Compound, Space group, System, Method, Remark, Result
baddeleyite (zirconia), -, "strontium-tantalum pair (Sr_Zr–Ta_Zr), charge -2, spin 1/2, about C1 symmetry, nucleus: O with 3 Zr at 2.07 to 2.36 Å and 1 Ta at 2.27 Å, 2.27 Å from the atom with the most spin", HSE06, -, ¹⁷O isotropic hyperfine coupling constant -0.21 MHz; ¹⁷O anisotropic HFCC A_aniso (A∥ = A_iso + 2A_aniso) -3.39 MHz; site spin magnetisation (Voronoi-cell integration) 0.036 electrons; local p-channel spin population (PAW-sphere projection) 0.005 electrons
α-alumina, R-3c, "carbon-zirconium pair (C_Al–Zr_Al), charge -1, spin 1/2, about C1 symmetry, nucleus: O with 1 C at 1.28 Å and 3 Al at 1.90 to 2.23 Å, 1.28 Å from the atom with the most spin", r²SCAN on HSE06 geometries, this charge is never the stable one; in a test radical the isotropic part was over 25% off the all-electron value, ¹⁷O isotropic hyperfine coupling constant -18.8 MHz; ¹⁷O anisotropic HFCC A_aniso (A∥ = A_iso + 2A_aniso) -14.7 MHz
hafnium silicate, I4_1/amd, "boron-hydrogen pair (B_Si–H_i), charge -1, spin 1/2, about C1 symmetry, nucleus: O with 1 B at 1.44 Å and 2 Hf at 2.12 to 2.26 Å, 1.44 Å from the atom with the most spin", r²SCAN on HSE06 geometries, this charge is never the stable one; in a test radical the isotropic part was over 25% off the all-electron value, ¹⁷O isotropic hyperfine coupling constant -44.2 MHz; ¹⁷O anisotropic HFCC A_aniso (A∥ = A_iso + 2A_aniso) -6.27 MHz
α-quartz silica, P3_221, "rhenium-for-silicon substitution (Re_Si), charge +1, spin 1, about C2 symmetry, nucleus: O with 1 Si at 1.66 Å and 1 Re at 1.83 Å, 1.83 Å from the atom with the most spin, mean of 2 alike", r²SCAN on HSE06 geometries, in a test radical the isotropic part was over 25% off the all-electron value, ¹⁷O isotropic hyperfine coupling constant -12.6 MHz; ¹⁷O anisotropic HFCC A_aniso (A∥ = A_iso + 2A_aniso) 7.21 MHz
ordered Hf0.5Zr0.5O2, Pc, "gallium-nitrogen pair (Ga_Hf–N_O), polar orthorhombic phase, Hf and Zr in alternate (001) planes, charge -1, spin 1/2, on the O site with 2 Hf and 1 Zr at a mean 2.11 Å, about C1 symmetry, nucleus: O with 1 Hf at 2.03 Å and 2 Zr at 2.03 to 2.13 Å, 2.91 Å from the atom with the most spin", r²SCAN on HSE06 geometries, this charge is never the stable one; in a test radical the isotropic part was over 25% off the all-electron value, ¹⁷O isotropic hyperfine coupling constant -7.63 MHz; ¹⁷O anisotropic HFCC A_aniso (A∥ = A_iso + 2A_aniso) -3.04 MHz
A-type lanthanum oxide, -, "tin-for-lanthanum substitution (Sn_La), charge 0, spin 1/2, about C3v symmetry, nucleus: O with 5 La at 2.42 to 2.83 Å, 3.21 Å from the atom with the most spin, mean of 3 alike", DD-PBE0 on HSE06 geometries, this charge is never the stable one, ¹⁷O isotropic hyperfine coupling constant -12.5 MHz; ¹⁷O anisotropic HFCC A_aniso (A∥ = A_iso + 2A_aniso) -4.10 MHz; ¹⁷O NQCC 1.04 MHz; site spin magnetisation (Voronoi-cell integration) 0.035 electrons
β-gallium oxide, C2/m, "aluminum-calcium pair (Al_Ga–Ca_Ga), charge 0, spin 1/2, on the Ga site with 6 O at a mean 2.00 Å and the Ga site with 6 O at a mean 2.00 Å, about C1 symmetry, nucleus: O with 1 Ga at 1.92 Å, 1 Al at 1.96 Å and 1 Ca at 2.32 Å, with the most spin", HSE06, -, ¹⁷O isotropic hyperfine coupling constant -51.6 MHz; ¹⁷O anisotropic HFCC A_aniso (A∥ = A_iso + 2A_aniso) -125 MHz; ¹⁷O NQCC -14.0 MHz; η_EFG 0.57; site spin magnetisation (Voronoi-cell integration) 0.835 electrons; s-projected spin magnetization within the atom's PAW sphere 0.013 electrons
monoclinic HfO2, P21/c, "Al on Hf's site next to Nb on Hf's site, charge +1, spin 1/2, about C1 symmetry, nucleus: O with 1 Al at 2.07 Å and 2 Hf at 2.28 to 2.32 Å, with the most spin", DD-PBE0 on HSE06 geometries, "a lower, rearranged state exists", ¹⁷O isotropic hyperfine coupling constant -48.2 MHz; ¹⁷O anisotropic HFCC A_aniso (A∥ = A_iso + 2A_aniso) -126 MHz; ¹⁷O NQCC -14.0 MHz; site spin magnetisation (Voronoi-cell integration) 0.859 electrons
wurtzite ZnO, P63mc, "Ni on Zn's site, charge 0, spin 1, about Cs symmetry, nucleus: O with 4 Zn at 1.97 to 1.98 Å, 4.95 Å from the atom with the most spin", PBEsol on HSE06 geometries, -, ¹⁷O isotropic hyperfine coupling constant 3.42 MHz; ¹⁷O anisotropic HFCC A_aniso (A∥ = A_iso + 2A_aniso) -0.56 MHz; ¹⁷O NQCC -0.23 MHz; site spin magnetisation (Voronoi-cell integration) 0.004 electrons
c-indium oxide, -, "molybdenum-oxygen pair (Mo_In–O_i), charge 0, spin 1/2, on the In site with 6 O at a mean 2.19 Å, about C1 symmetry, nucleus: O with 1 Mo at 1.80 Å and 2 In at 2.21 to 2.30 Å, part of the defect, 1.8 Å from the atom with the most spin", r²SCAN on HSE06 geometries, in a test radical the isotropic part was over 25% off the all-electron value, ¹⁷O isotropic hyperfine coupling constant 4.12 MHz; ¹⁷O anisotropic HFCC A_aniso (A∥ = A_iso + 2A_aniso) 4.83 MHz
cassiterite (tin dioxide), -, "vanadium-for-tin substitution, charge 0, spin 1/2, about D2h symmetry, nucleus: O with 1 V at 1.95 Å and 2 Sn at 2.10 Å, 1.95 Å from the atom with the most spin, mean of 2 alike", HSE06, -, ¹⁷O isotropic hyperfine coupling constant 4.34 MHz; ¹⁷O anisotropic HFCC A_aniso (A∥ = A_iso + 2A_aniso) 0.91 MHz; ¹⁷O NQCC 5.36 MHz; η_EFG 0.04; site spin magnetisation (Voronoi-cell integration) -0.020 electrons; s-projected spin magnetization within the atom's PAW sphere -0.001 electrons
MgO, Fm-3m, "Ni on Mg's site, charge -1, spin 1/2, about D2h symmetry, nucleus: O with 5 Mg at 1.98 to 2.08 Å and 1 Ni at 2.26 Å, 2.26 Å from the atom with the most spin, mean of 2 alike", PBEsol on HSE06 geometries, not a gapped ground state in this method, ¹⁷O isotropic hyperfine coupling constant -0.58 MHz; ¹⁷O anisotropic HFCC A_aniso (A∥ = A_iso + 2A_aniso) -2.77 MHz; ¹⁷O NQCC -0.39 MHz; site spin magnetisation (Voronoi-cell integration) 0.008 electrons